DFT results

RbRhSe2 (space group R-3m) by r2SCAN → formation energy -0.84 eV/atom
Ta₅SnB₂ (space group I4/mcm, #140) by r2SCAN → formation energy -0.43 eV/atom